1. KNbO3 (space group Pm-3m), at 16 GPa: LAK theoretical minimum vertical band gap 2.772 eV
2. hexagonal TiPdGe (space group P-62m), -1% uniaxial strain along [1-100]: r²SCAN average Poisson strain 0.357 %
3. Zr2WAl (space group P4/mmm), on the lattice of Ti2WAl: PBEsol θD from elastic constants 384.2 K
4. monoclinic Mo2S2SeTe (space group P2_1/m): BEEF-vdW (remark: doubtful: it includes the strain energy of another functional's geometry) enthalpy of formation -0.6 eV atom⁻¹
5. orthorhombic ZrSPo (space group Pnma), +3% uniaxial strain along [100], other dimensions held: HSEsol theoretical bandgap energy 0.0 eV
6. monoclinic Y4CoNi3Ga8 (space group Cm): HSE06 cell volume per atom 17 Å^3/atom
7. monoclinic C12H8AuN5O3 (space group C2), +0.75% biaxial strain in the (001) plane: r²SCAN+D3(BJ) cell volume per atom 11 Å^3/atom
8. cubic TiBi (space group Pm-3m): LAK (remark: doubtful: it includes the strain energy of another functional's geometry) enthalpy of formation 0.3 eV atom⁻¹
9. cubic LuMn4Cu3O12 (space group Im-3), on the lattice of LuV4Cu3O12: r²SCAN net magnetization 0.8 Bohr magnetons per atom
10. orthorhombic CaMnO2 (space group Pmmn), at 2 GPa: HSEsol maximum atom-resolved spin moment 4.421 μB
11. tetragonal Fe3Pt12Cu (space group P4/mmm): PBEsol (remark: not the ground state) B0 259 GPa
12. monoclinic Ir2RhCu21 (space group P2/m): HSE12 cell volume per atom 12 Å^3/atom
13. tetragonal CrAl4 (space group I4/m): PBEsol ρ_calc 3.724 g/cc, average nearest-neighbor distance 2.619 Å, cell parameter a 6.440 Å, length of lattice vector c 3.439 Å, mean Cr-site bond distance (CN = 12) 2.714 Å
14. monoclinic CsKAu2Cl8 (space group C2), +4.5% shear strain between [010] and [001]: WC (remark: doubtful) CBM effective mass 7.13 m_0
15. Heusler Co2MnGa (space group Fm-3m): WC density of electronic states g(E) within roughly 0.2 eV on either side of the Fermi level 0.564 states/eV per atom, mean magnitude of the group velocity on the Fermi surface 1.903 10⁵ m/s, spin polarization near the Fermi level 75.39 %, maximum atom-resolved spin moment 2.612 μB [experiment: ordered moment = 3 μB (L21, for Mn)]
16. cubic CaRhAs (space group P2_13), at 2 GPa: r²SCAN cell volume per atom 21 Å^3/atom
17. tetragonal Rh4CuAl5 (space group P4/mmm), +2.4% biaxial strain in the (001) plane, other dimensions held: HSE06 (remark: doubtful) density of electronic states g(E) within roughly 0.2 eV on either side of the Fermi level 0.170 states/eV per atom
18. monoclinic TiMoTaC3 (space group C2/m): r²SCAN R at 589 nm 42.06 %, refractive index at 589 nm 2.524, Im(ñ) at 589 nm 2.238, refractive index at 193 nm 2.057, Im(ñ) at 193 nm 2.402
19. monoclinic Be2CdSe3 (space group Cc): r²SCAN CBM effective mass 0.22 m_0
20. monoclinic ScS2 (space group C2/m): PBEsol cell volume per atom 19 Å^3/atom
21. tetragonal FeCo2Rh (space group I-4m2), on the lattice of FeIr2Rh: PBEsol average nearest-neighbor distance 2.657 Å, mean Co-site bond distance (CN = 12) 2.657 Å
22. Cs2KMoF6 (space group Fm-3m): r²SCAN cell volume per atom 19 Å^3/atom
23. CdBAsO5 (space group P3121): PBEsol CBM effective mass 0.32 m_0
24. triclinic Mg3PbZn2S6 (space group P1): r²SCAN CBM effective mass 0.85 m_0